Relaxed structures from a DFT study of these cases:
- a 2-atom Re cluster on β-Si3N4(10-10) with 4.5 NH2 and 4.5 NH per nm²
- a single Re adatom on β-Si3N4(10-10) with 4.5 NH2 and 4.5 NH per nm²
- a 3-atom Re cluster on β-Si3N4(10-10) with 4.5 NH2 and 4.5 NH per nm²
- a 4-atom Re cluster on β-Si3N4(10-10) with 4.5 NH2 and 4.5 NH per nm²
- a 5-atom Re cluster on β-Si3N4(10-10) with 4.5 NH2 and 4.5 NH per nm²
- a 6-atom Re cluster on β-Si3N4(10-10) with 4.5 NH2 and 4.5 NH per nm²

They can include metastable forms and reference structures, such as a clean host or a free molecule. Learned potentials proposed many of the starting structures, and made any amorphous part.

A slab (H30N54Re2Si36, net moment 2 μB), relaxed in r2SCAN+rVV10 with the first 48 atoms held:
122
Lattice="11.5584 0 0 -1.5723 11.451 0 0 0 27.6" pbc="T T F"
H 10.956 0.417 2
H 8.768 2.326 2
H 6.58 4.234 2
H 4.391 6.142 2
H 2.203 8.051 2
H 0.014 9.96 2
H 4.838 0.961 3.159
H 2.649 2.87 3.159
H 0.461 4.778 3.159
H 9.831 6.686 3.159
H 7.642 8.595 3.159
H 5.454 10.504 3.159
Si 10.872 0.317 3.477
Si 8.683 2.225 3.477
Si 6.495 4.134 3.477
Si 4.306 6.042 3.477
Si 2.118 7.951 3.477
Si -0.071 9.859 3.477
N 5.232 0.477 3.956
N 9.247 0.663 3.975
N 3.044 2.386 3.956
N 7.058 2.571 3.975
N 0.855 4.294 3.956
N 4.87 4.48 3.975
N 10.225 6.203 3.956
N 2.681 6.388 3.975
N 8.037 8.111 3.956
N 0.493 8.297 3.975
N 5.848 10.02 3.956
N 9.863 10.205 3.975
N 0.355 1.511 4.179
N 9.725 3.42 4.179
N 7.536 5.328 4.179
N 5.348 7.237 4.179
N 3.159 9.145 4.179
N 0.971 11.054 4.179
Si 1.998 1.186 4.629
Si -0.19 3.095 4.629
Si 9.18 5.004 4.629
Si 6.991 6.912 4.629
Si 4.803 8.82 4.629
Si 2.614 10.729 4.629
Si 6.138 1.516 4.997
Si 3.95 3.425 4.997
Si 1.761 5.333 4.997
Si -0.427 7.242 4.997
Si 8.943 9.15 4.997
Si 6.754 11.059 4.997
N 7.251 0.602 5.943
N 5.065 2.506 5.947
N 10.057 8.227 5.947
N 7.853 10.123 5.95
N 2.875 4.425 5.957
N 0.696 6.331 5.963
N 7.142 7.015 6.347
N 4.933 8.928 6.348
N 2.722 10.828 6.346
N 2.108 1.273 6.357
N -0.072 3.173 6.356
N 9.304 5.082 6.355
Si 3.221 0.352 7.308
Si 1.032 2.245 7.317
Si 10.412 4.146 7.313
Si 8.229 6.054 7.3
Si 6.035 7.973 7.251
Si 3.849 9.921 7.287
Si 7.362 0.727 7.678
Si 5.192 2.611 7.678
Si 2.984 4.528 7.692
Si 0.801 6.444 7.703
Si 10.176 8.351 7.671
Si 7.962 10.266 7.677
N 8.994 0.374 8.126
N 9.594 9.917 8.122
N 6.828 2.302 8.176
N 4.616 4.174 8.151
N 2.439 6.108 8.24
N 0.236 8.018 8.186
N 4.141 1.406 8.304
N 1.934 3.323 8.3
N 7.301 5.03 8.327
N -0.258 5.239 8.294
N 5.123 6.909 8.255
N 9.1 7.157 8.301
N 2.917 8.854 8.273
N 4.766 10.954 8.281
N 0.137 1.211 8.39
N 9.515 3.102 8.357
N 6.956 8.979 8.379
N 0.736 10.767 8.36
H 7.679 8.314 8.726
Si 5.677 5.357 8.801
Si 3.528 7.335 8.794
Si 1.317 9.204 8.834
Si 10.049 1.534 8.854
Si 7.903 3.496 8.886
Si -0.9 11.075 8.851
H 4.452 0.987 9.17
H 2.178 2.957 9.209
H -0.106 4.934 9.245
H 9.33 6.799 9.22
H 4.963 10.606 9.252
Re 5.806 8.774 10.31
N 9.79 1.309 10.531
N 5.431 5.237 10.5
N 3.884 7.59 10.511
N 1.389 8.991 10.547
N -1.021 10.706 10.523
N 7.968 3.565 10.585
H 9.37 0.424 10.827
H 5.133 4.358 10.895
H 9.616 10.444 10.865
H 8.409 2.771 11.033
H 4.154 6.72 10.967
H 3.098 8.015 10.997
H 0.471 9.068 10.973
H 1.984 9.681 10.999
H 7.206 3.951 11.112
H 6.003 5.791 11.128
H 10.471 1.622 11.206
H -0.554 11.29 11.203
Re 6.638 9.584 12.045

A slab (H30N54Re2Si36, net moment 2 μB), relaxed in r2SCAN+rVV10 with the first 48 atoms held:
122
Lattice="11.5584 0 0 -1.5723 11.451 0 0 0 27.6" pbc="T T F"
H 10.956 0.417 2
H 8.768 2.326 2
H 6.58 4.234 2
H 4.391 6.142 2
H 2.203 8.051 2
H 0.014 9.96 2
H 4.838 0.961 3.159
H 2.649 2.87 3.159
H 0.461 4.778 3.159
H 9.831 6.686 3.159
H 7.642 8.595 3.159
H 5.454 10.504 3.159
Si 10.872 0.317 3.477
Si 8.683 2.225 3.477
Si 6.495 4.134 3.477
Si 4.306 6.042 3.477
Si 2.118 7.951 3.477
Si -0.071 9.859 3.477
N 5.232 0.477 3.956
N 9.247 0.663 3.975
N 3.044 2.386 3.956
N 7.058 2.571 3.975
N 0.855 4.294 3.956
N 4.87 4.48 3.975
N 10.225 6.203 3.956
N 2.681 6.388 3.975
N 8.037 8.111 3.956
N 0.493 8.297 3.975
N 5.848 10.02 3.956
N 9.863 10.205 3.975
N 0.355 1.511 4.179
N 9.725 3.42 4.179
N 7.536 5.328 4.179
N 5.348 7.237 4.179
N 3.159 9.145 4.179
N 0.971 11.054 4.179
Si 1.998 1.186 4.629
Si -0.19 3.095 4.629
Si 9.18 5.004 4.629
Si 6.991 6.912 4.629
Si 4.803 8.82 4.629
Si 2.614 10.729 4.629
Si 6.138 1.516 4.997
Si 3.95 3.425 4.997
Si 1.761 5.333 4.997
Si -0.427 7.242 4.997
Si 8.943 9.15 4.997
Si 6.754 11.059 4.997
N 7.249 0.594 5.947
N 5.062 2.501 5.931
N 2.877 4.414 5.935
N 0.689 6.319 5.95
N 10.057 8.226 5.951
N 7.865 10.139 5.952
N 2.146 1.323 6.367
N -0.074 3.206 6.361
N 9.277 5.092 6.357
N 7.089 6.986 6.354
N 4.91 8.896 6.355
N 2.743 10.832 6.357
Si 3.212 0.331 7.299
Si 1.023 2.25 7.304
Si 10.393 4.172 7.312
Si 8.205 6.069 7.314
Si 6.021 7.965 7.313
Si 3.841 9.876 7.307
Si 5.205 2.643 7.639
Si 3.007 4.585 7.648
Si 7.376 0.72 7.673
Si 0.816 6.462 7.68
Si 10.171 8.358 7.684
Si 7.981 10.266 7.686
N 6.815 2.3 8.12
N 4.626 4.198 8.079
N 2.456 6.133 8.147
N 8.992 0.391 8.179
N 0.243 8.015 8.172
N 9.607 9.925 8.167
N 0.115 1.206 8.314
N 4.161 1.404 8.341
N 1.941 3.355 8.346
N -0.195 5.202 8.305
N 9.143 7.124 8.287
N 6.919 9.059 8.283
N 0.736 10.736 8.304
N 4.715 10.987 8.305
N 9.498 3.143 8.375
N 7.318 5.046 8.401
N 5.143 6.928 8.383
N 2.941 8.851 8.354
H 4.795 0.776 8.852
Si 10.074 1.567 8.87
Si 7.869 3.459 8.861
H 1.222 3.891 8.851
Si 5.673 5.351 8.861
Si 3.526 7.31 8.909
Si 1.322 9.192 8.858
Si -0.868 11.103 8.854
H -0.596 5.403 9.212
H 4.97 10.613 9.211
H 8.92 7.15 9.271
H 6.906 8.892 9.28
Re 3.057 2.392 10.046
N 7.783 3.108 10.541
N 5.421 5.026 10.507
N -0.889 10.84 10.547
N 10.125 1.357 10.568
N 3.548 7.296 10.608
N 1.306 9.007 10.561
H 4.766 4.274 10.762
H 6.842 3.039 10.91
H 1.339 0.017 11.026
H 10.952 1.722 11.027
H 4.021 6.493 11.003
H 0.418 9.301 10.959
H 2.043 9.519 11.034
H 9.751 10.984 10.951
H 9.283 1.642 11.051
H 2.663 7.483 11.06
H 8.345 3.674 11.163
H 6.007 5.341 11.261
Re 2.757 2.108 12.109

A slab (H30N54Re2Si36, net moment 2 μB), relaxed in PBEsol with the first 48 atoms held:
122
Lattice="11.5584 0 0 -1.5723 11.451 0 0 0 27.6" pbc="T T F"
H 10.956 0.417 2
H 8.768 2.326 2
H 6.58 4.234 2
H 4.391 6.142 2
H 2.203 8.051 2
H 0.014 9.96 2
H 4.838 0.961 3.159
H 2.649 2.87 3.159
H 0.461 4.778 3.159
H 9.831 6.686 3.159
H 7.642 8.595 3.159
H 5.454 10.504 3.159
Si 10.872 0.317 3.477
Si 8.683 2.225 3.477
Si 6.495 4.134 3.477
Si 4.306 6.042 3.477
Si 2.118 7.951 3.477
Si -0.071 9.859 3.477
N 5.232 0.477 3.956
N 9.247 0.663 3.975
N 3.044 2.386 3.956
N 7.058 2.571 3.975
N 0.855 4.294 3.956
N 4.87 4.48 3.975
N 10.225 6.203 3.956
N 2.681 6.388 3.975
N 8.037 8.111 3.956
N 0.493 8.297 3.975
N 5.848 10.02 3.956
N 9.863 10.205 3.975
N 0.355 1.511 4.179
N 9.725 3.42 4.179
N 7.536 5.328 4.179
N 5.348 7.237 4.179
N 3.159 9.145 4.179
N 0.971 11.054 4.179
Si 1.998 1.186 4.629
Si -0.19 3.095 4.629
Si 9.18 5.004 4.629
Si 6.991 6.912 4.629
Si 4.803 8.82 4.629
Si 2.614 10.729 4.629
Si 6.138 1.516 4.997
Si 3.95 3.425 4.997
Si 1.761 5.333 4.997
Si -0.427 7.242 4.997
Si 8.943 9.15 4.997
Si 6.754 11.059 4.997
N 7.258 0.602 5.932
N 7.877 10.143 5.932
N 5.067 2.503 5.952
N 2.882 4.417 5.967
N 0.692 6.327 5.967
N 10.058 8.232 5.951
N 2.084 1.277 6.365
N -0.105 3.164 6.364
N 9.287 5.079 6.365
N 7.112 7.02 6.366
N 4.965 8.978 6.369
N 2.734 10.839 6.367
Si 3.214 0.353 7.311
Si 1.018 2.259 7.332
Si 10.401 4.157 7.332
Si 8.215 6.074 7.312
Si 6.014 7.999 7.344
Si 3.852 9.887 7.346
Si 7.385 0.772 7.642
Si 8.037 10.283 7.641
Si 5.19 2.644 7.678
Si 3.002 4.554 7.709
Si 0.822 6.455 7.709
Si 10.191 8.365 7.677
N 9.007 0.386 8.065
N 6.84 2.325 8.128
N 9.65 9.955 8.129
N 4.635 4.181 8.204
N 2.449 6.12 8.232
N 0.231 8.022 8.202
N 4.176 1.39 8.328
N 1.965 3.312 8.309
N -0.256 5.249 8.31
N 5.106 6.887 8.287
N 9.102 7.177 8.329
N 2.864 8.842 8.287
N 7.334 5.053 8.4
N 7.086 8.984 8.357
N 0.744 10.8 8.402
N 4.668 11.094 8.359
N 0.126 1.256 8.454
N 9.521 3.141 8.451
H 5.476 0.257 8.752
H 7.8 8.318 8.758
Si 10.024 1.536 8.902
Si 7.868 3.488 8.899
Si 5.689 5.386 8.886
Si 3.546 7.364 8.872
Si 1.296 9.216 8.887
Si -0.881 11.117 8.901
H 3.7 1.661 9.19
H 9.451 6.74 9.184
H 1.734 3.331 9.301
H -0.172 4.998 9.294
Re 5.687 9.821 9.706
N 9.671 1.126 10.518
N 7.548 3.352 10.592
N 5.488 5.408 10.598
N 3.474 7.265 10.64
N 1.355 9.007 10.595
N -0.966 10.769 10.592
H 8.997 0.351 10.681
H 7.652 2.393 10.938
H 3.82 6.325 10.928
H 2.496 7.461 10.938
H 9.631 10.732 10.943
H 5.929 4.593 11.044
H 5.836 6.292 11.017
H 2.187 9.463 11.016
H 0.491 9.325 11.051
H 8.093 3.971 11.196
H -0.418 11.379 11.203
H 10.055 1.537 11.363
Re 4.814 8.81 11.366

A slab (H30N54Re2Si36, net moment 2 μB), relaxed in rev-vdW-DF2 with the first 48 atoms held:
122
Lattice="11.5584 0 0 -1.5723 11.451 0 0 0 27.6" pbc="T T F"
H 10.956 0.417 2
H 8.768 2.326 2
H 6.58 4.234 2
H 4.391 6.142 2
H 2.203 8.051 2
H 0.014 9.96 2
H 4.838 0.961 3.159
H 2.649 2.87 3.159
H 0.461 4.778 3.159
H 9.831 6.686 3.159
H 7.642 8.595 3.159
H 5.454 10.504 3.159
Si 10.872 0.317 3.477
Si 8.683 2.225 3.477
Si 6.495 4.134 3.477
Si 4.306 6.042 3.477
Si 2.118 7.951 3.477
Si -0.071 9.859 3.477
N 5.232 0.477 3.956
N 9.247 0.663 3.975
N 3.044 2.386 3.956
N 7.058 2.571 3.975
N 0.855 4.294 3.956
N 4.87 4.48 3.975
N 10.225 6.203 3.956
N 2.681 6.388 3.975
N 8.037 8.111 3.956
N 0.493 8.297 3.975
N 5.848 10.02 3.956
N 9.863 10.205 3.975
N 0.355 1.511 4.179
N 9.725 3.42 4.179
N 7.536 5.328 4.179
N 5.348 7.237 4.179
N 3.159 9.145 4.179
N 0.971 11.054 4.179
Si 1.998 1.186 4.629
Si -0.19 3.095 4.629
Si 9.18 5.004 4.629
Si 6.991 6.912 4.629
Si 4.803 8.82 4.629
Si 2.614 10.729 4.629
Si 6.138 1.516 4.997
Si 3.95 3.425 4.997
Si 1.761 5.333 4.997
Si -0.427 7.242 4.997
Si 8.943 9.15 4.997
Si 6.754 11.059 4.997
N 7.255 0.595 5.938
N 7.87 10.139 5.939
N 5.063 2.499 5.956
N 2.882 4.418 5.969
N 0.693 6.327 5.968
N 10.055 8.229 5.957
N 2.087 1.278 6.368
N -0.101 3.172 6.368
N 9.286 5.082 6.368
N 7.115 7.009 6.369
N 4.946 8.958 6.378
N 2.72 10.841 6.369
Si 3.212 0.366 7.33
Si 1.025 2.266 7.339
Si 10.406 4.166 7.341
Si 8.227 6.074 7.332
Si 6.034 7.992 7.324
Si 3.838 9.905 7.324
Si 7.401 0.764 7.652
Si 5.2 2.649 7.687
Si 3.014 4.561 7.712
Si 0.825 6.469 7.711
Si 10.192 8.376 7.688
Si 8.025 10.299 7.654
N 9.028 0.412 8.094
N 6.849 2.32 8.129
N 9.642 9.964 8.137
N 4.656 4.208 8.196
N 2.463 6.137 8.225
N 0.253 8.047 8.193
N 4.184 1.399 8.329
N 1.972 3.328 8.312
N -0.242 5.259 8.314
N 9.105 7.188 8.329
N 7.346 5.061 8.433
N 5.135 6.945 8.359
N 2.916 8.878 8.357
N 6.989 9.058 8.357
N 0.752 10.812 8.43
N 4.748 11.012 8.354
N 0.143 1.267 8.467
N 9.529 3.163 8.472
H 5.614 0.104 8.883
Si 10.046 1.562 8.933
Si 7.872 3.483 8.92
Si 5.702 5.405 8.917
Si 3.541 7.357 8.898
H 7.622 8.443 8.895
Si 1.312 9.23 8.913
Si -0.882 11.124 8.922
H 3.796 1.584 9.255
H 1.78 3.311 9.313
H -0.215 5.058 9.313
H 9.342 6.834 9.257
Re 5.732 9.885 10.073
N 9.758 1.192 10.567
N 7.519 3.293 10.602
N 5.485 5.386 10.628
N 1.325 8.992 10.621
N -0.988 10.755 10.607
N 3.488 7.284 10.672
H 9.059 0.464 10.819
H 7.503 2.318 10.915
H 3.813 6.345 10.969
H 2.513 7.463 10.974
H 9.609 10.729 10.958
H 5.877 4.543 11.059
H 5.852 6.229 11.098
H 0.435 9.244 11.06
H 2.107 9.468 11.101
H -0.432 11.339 11.235
H 8.079 3.837 11.261
H 10.143 1.683 11.369
Re 4.795 8.79 11.623

A slab (H30N54Re2Si36, net moment 2 μB), relaxed in PBEsol with the first 48 atoms held:
122
Lattice="11.5584 0 0 -1.5723 11.451 0 0 0 27.6" pbc="T T F"
H 10.956 0.417 2
H 8.768 2.326 2
H 6.58 4.234 2
H 4.391 6.142 2
H 2.203 8.051 2
H 0.014 9.96 2
H 4.838 0.961 3.159
H 2.649 2.87 3.159
H 0.461 4.778 3.159
H 9.831 6.686 3.159
H 7.642 8.595 3.159
H 5.454 10.504 3.159
Si 10.872 0.317 3.477
Si 8.683 2.225 3.477
Si 6.495 4.134 3.477
Si 4.306 6.042 3.477
Si 2.118 7.951 3.477
Si -0.071 9.859 3.477
N 5.232 0.477 3.956
N 9.247 0.663 3.975
N 3.044 2.386 3.956
N 7.058 2.571 3.975
N 0.855 4.294 3.956
N 4.87 4.48 3.975
N 10.225 6.203 3.956
N 2.681 6.388 3.975
N 8.037 8.111 3.956
N 0.493 8.297 3.975
N 5.848 10.02 3.956
N 9.863 10.205 3.975
N 0.355 1.511 4.179
N 9.725 3.42 4.179
N 7.536 5.328 4.179
N 5.348 7.237 4.179
N 3.159 9.145 4.179
N 0.971 11.054 4.179
Si 1.998 1.186 4.629
Si -0.19 3.095 4.629
Si 9.18 5.004 4.629
Si 6.991 6.912 4.629
Si 4.803 8.82 4.629
Si 2.614 10.729 4.629
Si 6.138 1.516 4.997
Si 3.95 3.425 4.997
Si 1.761 5.333 4.997
Si -0.427 7.242 4.997
Si 8.943 9.15 4.997
Si 6.754 11.059 4.997
N 7.256 0.606 5.951
N 5.069 2.512 5.954
N 2.881 4.433 5.964
N 0.697 6.333 5.97
N 10.059 8.228 5.954
N 7.854 10.122 5.958
N 2.11 1.275 6.364
N -0.067 3.173 6.363
N 9.313 5.086 6.361
N 7.151 7.018 6.35
N 4.935 8.93 6.353
N 2.725 10.832 6.351
Si 3.226 0.358 7.321
Si 1.036 2.248 7.334
Si 10.417 4.147 7.328
Si 8.233 6.054 7.31
Si 6.044 7.981 7.259
Si 3.858 9.93 7.299
Si 7.363 0.73 7.692
Si 5.196 2.614 7.691
Si 2.986 4.532 7.706
Si 0.807 6.449 7.714
Si 10.183 8.359 7.681
Si 7.962 10.267 7.693
N 8.997 0.378 8.144
N 9.599 9.923 8.133
N 6.834 2.31 8.189
N 4.618 4.178 8.176
N 0.239 8.021 8.211
N 4.141 1.41 8.338
N 1.94 3.321 8.333
N -0.256 5.243 8.318
N 2.445 6.114 8.256
N 5.131 6.91 8.266
N 9.093 7.169 8.325
N 2.919 8.86 8.282
N 4.76 10.963 8.315
N 0.145 1.218 8.426
N 9.524 3.105 8.385
N 7.31 5.036 8.354
N 6.977 8.961 8.405
N 0.743 10.776 8.386
H 7.743 8.271 8.687
Si 5.683 5.361 8.834
Si 3.537 7.345 8.814
Si 10.052 1.533 8.894
Si 7.909 3.498 8.918
Si 1.323 9.211 8.861
Si -0.897 11.075 8.882
H 4.565 0.908 9.122
H 2.31 2.861 9.167
H -0.026 4.877 9.243
H 9.371 6.772 9.226
H 5.011 10.549 9.272
Re 5.804 8.755 10.267
N 5.441 5.261 10.542
N 3.906 7.61 10.537
N 9.77 1.305 10.573
N 7.971 3.562 10.62
N 1.417 9.011 10.583
N -1.025 10.678 10.556
H 9.344 0.398 10.859
H 9.594 10.399 10.877
H 5.125 4.385 10.956
H 4.168 6.716 10.985
H 3.096 8.045 11.008
H 0.485 9.124 11.002
H 2.019 9.727 11.007
H 8.41 2.74 11.053
H 7.186 3.947 11.137
H 6.023 5.839 11.159
H -0.59 11.288 11.249
H 10.456 1.615 11.26
Re 6.617 9.658 11.974

A slab (H30N54Re2Si36, net moment 2 μB), relaxed in rev-vdW-DF2 with the first 48 atoms held:
122
Lattice="11.5584 0 0 -1.5723 11.451 0 0 0 27.6" pbc="T T F"
H 10.956 0.417 2
H 8.768 2.326 2
H 6.58 4.234 2
H 4.391 6.142 2
H 2.203 8.051 2
H 0.014 9.96 2
H 4.838 0.961 3.159
H 2.649 2.87 3.159
H 0.461 4.778 3.159
H 9.831 6.686 3.159
H 7.642 8.595 3.159
H 5.454 10.504 3.159
Si 10.872 0.317 3.477
Si 8.683 2.225 3.477
Si 6.495 4.134 3.477
Si 4.306 6.042 3.477
Si 2.118 7.951 3.477
Si -0.071 9.859 3.477
N 5.232 0.477 3.956
N 9.247 0.663 3.975
N 3.044 2.386 3.956
N 7.058 2.571 3.975
N 0.855 4.294 3.956
N 4.87 4.48 3.975
N 10.225 6.203 3.956
N 2.681 6.388 3.975
N 8.037 8.111 3.956
N 0.493 8.297 3.975
N 5.848 10.02 3.956
N 9.863 10.205 3.975
N 0.355 1.511 4.179
N 9.725 3.42 4.179
N 7.536 5.328 4.179
N 5.348 7.237 4.179
N 3.159 9.145 4.179
N 0.971 11.054 4.179
Si 1.998 1.186 4.629
Si -0.19 3.095 4.629
Si 9.18 5.004 4.629
Si 6.991 6.912 4.629
Si 4.803 8.82 4.629
Si 2.614 10.729 4.629
Si 6.138 1.516 4.997
Si 3.95 3.425 4.997
Si 1.761 5.333 4.997
Si -0.427 7.242 4.997
Si 8.943 9.15 4.997
Si 6.754 11.059 4.997
N 7.253 0.603 5.955
N 5.066 2.507 5.958
N 2.877 4.426 5.968
N 0.698 6.332 5.975
N 10.059 8.228 5.958
N 7.852 10.122 5.961
N 2.107 1.273 6.367
N -0.074 3.171 6.366
N 9.303 5.08 6.365
N 7.145 7.017 6.357
N 4.935 8.931 6.357
N 2.721 10.829 6.356
Si 3.226 0.36 7.33
Si 1.036 2.25 7.34
Si 10.417 4.152 7.335
Si 8.236 6.061 7.321
Si 6.043 7.985 7.274
Si 3.856 9.931 7.308
Si 7.374 0.742 7.696
Si 5.204 2.622 7.697
Si 2.994 4.539 7.711
Si 0.812 6.455 7.722
Si 10.188 8.363 7.69
Si 7.972 10.279 7.696
N 9.01 0.392 8.149
N 9.609 9.933 8.143
N 6.842 2.319 8.204
N 4.629 4.189 8.174
N 0.25 8.032 8.214
N 4.149 1.416 8.332
N 1.941 3.332 8.327
N -0.253 5.25 8.321
N 2.451 6.121 8.267
N 5.138 6.924 8.301
N 9.108 7.168 8.33
N 2.932 8.873 8.322
N 4.776 10.966 8.308
N 9.533 3.121 8.415
N 7.318 5.051 8.382
N 6.966 8.99 8.416
N 0.752 10.788 8.417
N 0.155 1.231 8.451
Si 3.539 7.348 8.844
H 7.698 8.317 8.761
Si 10.06 1.545 8.911
Si 7.915 3.509 8.943
Si 5.687 5.369 8.852
Si 1.328 9.217 8.887
Si -0.891 11.086 8.905
H 4.46 0.994 9.208
H 2.174 2.97 9.251
H -0.111 4.949 9.285
H 9.341 6.805 9.256
H 4.963 10.618 9.29
Re 5.809 8.785 10.361
N 9.78 1.303 10.59
N 5.419 5.229 10.556
N 3.89 7.601 10.576
N 1.389 8.991 10.611
N -1.032 10.687 10.58
N 7.966 3.567 10.652
H 9.344 0.414 10.887
H 5.101 4.342 10.941
H 9.593 10.412 10.909
H 4.142 6.715 11.032
H 0.454 9.059 11.024
H 8.396 2.756 11.101
H 3.085 8.029 11.05
H 1.968 9.701 11.073
H 7.186 3.953 11.17
H 5.991 5.778 11.203
H 10.455 1.619 11.283
H -0.58 11.277 11.277
Re 6.647 9.605 12.104

A slab (H30N54Re3Si36, net moment 1 μB), relaxed in r2SCAN+rVV10 with the first 48 atoms held:
123
Lattice="11.5584 0 0 -1.5723 11.451 0 0 0 27.6" pbc="T T F"
H 10.956 0.417 2
H 8.768 2.326 2
H 6.58 4.234 2
H 4.391 6.142 2
H 2.203 8.051 2
H 0.014 9.96 2
H 4.838 0.961 3.159
H 2.649 2.87 3.159
H 0.461 4.778 3.159
H 9.831 6.686 3.159
H 7.642 8.595 3.159
H 5.454 10.504 3.159
Si 10.872 0.317 3.477
Si 8.683 2.225 3.477
Si 6.495 4.134 3.477
Si 4.306 6.042 3.477
Si 2.118 7.951 3.477
Si -0.071 9.859 3.477
N 5.232 0.477 3.956
N 9.247 0.663 3.975
N 3.044 2.386 3.956
N 7.058 2.571 3.975
N 0.855 4.294 3.956
N 4.87 4.48 3.975
N 10.225 6.203 3.956
N 2.681 6.388 3.975
N 8.037 8.111 3.956
N 0.493 8.297 3.975
N 5.848 10.02 3.956
N 9.863 10.205 3.975
N 0.355 1.511 4.179
N 9.725 3.42 4.179
N 7.536 5.328 4.179
N 5.348 7.237 4.179
N 3.159 9.145 4.179
N 0.971 11.054 4.179
Si 1.998 1.186 4.629
Si -0.19 3.095 4.629
Si 9.18 5.004 4.629
Si 6.991 6.912 4.629
Si 4.803 8.82 4.629
Si 2.614 10.729 4.629
Si 6.138 1.516 4.997
Si 3.95 3.425 4.997
Si 1.761 5.333 4.997
Si -0.427 7.242 4.997
Si 8.943 9.15 4.997
Si 6.754 11.059 4.997
N 5.066 2.5 5.946
N 2.879 4.418 5.94
N 0.691 6.329 5.942
N 10.059 8.235 5.945
N 7.263 0.601 5.957
N 7.872 10.15 5.957
N 2.108 1.264 6.345
N -0.087 3.18 6.347
N 9.288 5.101 6.353
N 7.103 7.006 6.362
N 4.912 8.909 6.363
N 2.73 10.825 6.361
Si 3.24 0.372 7.311
Si 1.055 2.272 7.283
Si 10.423 4.193 7.295
Si 8.229 6.094 7.313
Si 6.044 8.002 7.318
Si 3.858 9.915 7.315
Si 7.393 0.742 7.689
Si 5.186 2.637 7.674
Si 3.002 4.529 7.666
Si 0.8 6.443 7.666
Si 10.182 8.358 7.67
Si 8.004 10.283 7.69
N 6.829 2.319 8.149
N 4.645 4.224 8.125
N 2.446 6.118 8.147
N 0.265 8.027 8.148
N 9.037 0.417 8.213
N 9.643 9.933 8.152
N 0.158 1.233 8.339
N 4.149 1.433 8.294
N 9.509 3.166 8.35
N 1.97 3.323 8.251
N -0.242 5.253 8.288
N 9.144 7.154 8.306
N 6.964 9.067 8.291
N 4.784 10.975 8.281
N 7.332 5.072 8.393
N 5.145 6.97 8.407
N 2.95 8.883 8.4
N 0.765 10.791 8.383
Si 10.117 1.632 8.828
Si 7.885 3.491 8.84
Si 3.508 7.304 8.824
Si 1.301 9.219 8.839
Si -0.877 11.127 8.84
Si 5.693 5.376 8.86
H 9.488 6.708 9.147
H 3.826 1.553 9.248
H 0.013 4.888 9.225
H 7.131 8.758 9.237
H 1.899 3.19 9.266
H 4.725 10.85 9.281
N 5.545 5.099 10.541
N -1.138 11.051 10.545
N 10.207 1.749 10.604
N 7.849 3.23 10.556
N 3.277 7.06 10.581
N 1.178 9.006 10.558
H 6.902 3.263 10.917
H 4.663 4.76 10.931
H 0.453 8.394 10.907
H 10.536 0.858 10.986
H 9.268 1.985 10.953
Re 1.988 5.231 10.996
H 2.75 7.859 10.956
H -1.14 10.142 10.981
H 0.952 0.272 11.111
H 8.387 3.912 11.085
H 4.148 6.939 11.087
H 1.259 9.823 11.147
H 6.129 5.549 11.23
Re 0.071 3.301 11.3
Re 2.152 3.251 11.944
